Task: estimate the r²SCAN result for an O atom (bonded to 1 In, 1 Ga and 2 Zn; 3.67 Å from the defect) at an O vacancy holding one H (charge +1; as H on metal; the missing O was bonded to 1 Ga and 2 Zn; nearest metals Ga at 1.8 Å, Zn at 2.1 Å, Zn at 2.8 Å, Zn at 3.2 Å and Zn at 3.3 Å) in In-Ga-Zn oxide (amorphous, 1:1:4 metal atomic ratio) (remark: not checked against measurements; a learned potential made the glass; without the cell's charged background, about 0.2 eV higher per unit of positive charge; with the core hole its sign may differ).
Answer: O 1s XPS binding energy shift (initial-state approximation) referenced to the mean of all O sites in the defect-free film -0.03 eV and initial-state O 1s core-level binding energy shift relative to the same atom in the defect-free structure 0.06 eV

Task: estimate the r²SCAN result for an O atom (bonded to 2 In and 1 Zn; 3.09 Å from the defect) at interstitial H (charge +1; as a hydroxyl; nearest metals Zn at 2.5 Å, Zn at 2.5 Å, Zn at 2.7 Å, Zn at 2.7 Å and In at 2.8 Å) in In-Zn-O in the amorphous phase (In:Zn at. ratio 1:2) (remark: not checked against measurements; a learned potential made the glass; without the cell's charged background, about 0.2 eV higher per unit of positive charge; with the core hole its sign may differ).
Answer: O 1s XPS binding energy shift (initial-state approximation) referenced to the mean of all O sites in the defect-free film -0.26 eV and initial-state O 1s core-level binding energy shift relative to the same atom in the defect-free structure -0.09 eV

Task: estimate the HSE06 + transition-state theory with a kT/h prefactor result for an O vacancy near the nitrided SiO₂/4H-SiC interface (polar faces) (2.1 Å into the amorphous SiO2 from interface 1, the Si face, (0001), of 4H-SiC against nitrided SiO2, total charge +1, reaction: Si-H-Si → Si-Si + H on a nearby anion) (remark: one path at one site in one model; not checked against measurements).
Answer: log₁₀ of the forward reaction rate (s⁻¹) including zero-point energy at 125 °C -20.0, log₁₀ of the forward reaction rate (s⁻¹) including zero-point energy at 400 °C -6.3, log10(k_reverse [s⁻¹]) at 125 °C, incl. ZPE -1.1 and log10(k_reverse [s⁻¹]) at 400 °C, incl. ZPE 4.8

Q: What does HSE give for S_O in beta-Ga₂O₃ (charge +1, spin 1/2, on the O site with 3 Ga at a mean 1.91 Å, about C1 symmetry, nucleus: Ga with 5 O at 1.92 to 2.12 Å and 1 S at 2.32 Å, 2.32 Å from the atom with the most spin) (remark: this charge is never the stable one; the isotropic part lacks core polarization)?
A: The isotropic hf interaction constant a of ⁶⁹Ga is -36.6 MHz and the axial hyperfine coupling constant b of ⁶⁹Ga (with A∥ = a + 2b) is -0.47 MHz.

Task: estimate the DD-PBE0 on HSE06 geometries result for Si on Y's site next to a vacancy of O in cubic Y2O3 (Ia-3) (charge +2, spin 1/2, on the Y site with 6 O at a mean 2.28 Å, about C1 symmetry, nucleus: O with 1 Si at 1.68 Å and 3 Y at 2.51 to 2.80 Å, 4.21 Å from the atom with the most spin).
Answer: isotropic ¹⁷O HFCC -11.5 MHz, ¹⁷O dipolar hyperfine coupling T (A∥ = a_iso + 2T) -1.76 MHz, ¹⁷O nuclear quadrupole coupling e²Qq/h -4.12 MHz and net unpaired spin inside the atomic Voronoi polyhedron 0.030 electrons

Q: What does PBEsol ΔSCF on r²SCAN+rVV10 geometries give for a C atom (in C3H8N; bonded to 3 H and N) of reacted Zr(NEtMe)4 (split into C9H24N3Zr (on Mo and O) and C3H8N (on Mo)) on (110) surface of molybdenum with a 2×1 superstructure of oxygen in threefold hollows at half-monolayer coverage (adsorbed at an areal density of 0.55/nm²) (remark: its lab check passed, but had no case like this; other products may be lower)?
A: The BE(C 1s) relative to the Fermi edge with single-line experimental calibration is 284.94 eV.

Task: estimate the optB88-vdW//rev-vdW-DF2 result for layer of Ni adatoms on the Al-terminated (100) surface of NiAl (slab cell with a surface area of 1.0 nm²) (remark: not checked against measurements).
Answer: mean formation energy per adsorbate at 1.0 per nm², against Ni(s) -0.28 eV, mean formation energy per adsorbate at 10.0 per nm², against Ni(s) -0.31 eV, mean formation energy per adsorbate at 12.1 per nm², against Ni(s) -0.29 eV and mean formation energy per adsorbate at 23.1 per nm², against Ni(s) -0.03 eV

Task: estimate the PBEsol on HSE06 geometries result for interstitial O (charge 0; 6.5 Å into the Si from the Si/SiO2 interface at the channel's upper face; nearest its centre are O at 0.0 Å, Si at 1.6 Å and Si at 1.6 Å) in a stack of HfO₂/SiO₂ bilayer on (001) silicon (remark: atoms' shifts narrowly missed their lab check; one small model of the interface).
Answer: defect-induced initial-state Si 2p binding-energy shift averaged over 4 atoms 3.9 Å from the defect center 0.05 eV and defect-induced initial-state Si 2p binding-energy shift averaged over 2 atoms 4.1 Å from the defect center 0.04 eV

Q: What does r²SCAN+rVV10 on rescaled r²SCAN geometries give for one C atom captured by the O monovacancy in RuO₂ (ruthenium oxide) (P4₂/mnm, No. 136) (C neighboring 3 Ru, incl. O vacancy formation, μ_C from CH₄ with H₂ as product, μ_O from pure O) (remark: not checked against measurements; run without spin, though r2SCAN would give the crystal moments)?
A: The E_sol (no ZPE) is 5.27 eV and the energy of solution corrected for zero-point vibrations using r2SCAN frequencies is 4.70 eV.

Task: estimate the r²SCAN result for a free-standing [10-10] nanowire (d = 0.58 nm) of TaSi₂ (tantalum silicide) (P6₂22, No. 180) (modeled as a periodic Ta₅Si₁₀ cell of 15 atoms) (remark: this method missed its lab check on elements' work functions; partly reconstructed from the ideal cut).
Answer: Φ 4.35 eV

Q: What does r²SCAN ΔSCF on r²SCAN+rVV10 geometries give for a surface Co atom (bonded to 9 Co, and to Cl and Zr of the adsorbate; 0.1 Å above the adsorbate-free surface's top heavy atom; one of 2 alike) beside intact adsorbed ZrCl4 on pristine Co(0001) (adsorbed at an areal density of 1.19/nm²) (remark: its lab check passed, but had no case like this; its calibration, in a metal, may not carry over; about the mean of a spin-split line)?
A: The BE(Co 2p3/2) relative to the Fermi edge with single-line experimental calibration is 778.30 eV.

Task: estimate the ωB97M-V//r²SCAN+rVV10 result for the etch step (*N)SiF3 + ClF3(g) → *N(ClF2) + SiF4(g) (ClF3 breaking the last Si-N back bond; once the site has reacted with 2 HF) on β-Si₃N₄(0001) terminated with 6.0 NH₂/nm² and 6.0 NH/nm² (1.50 nm² slab cell) (remark: not checked against measurements).
Answer: overall reaction energy, separated reactants to separated products -2.27 eV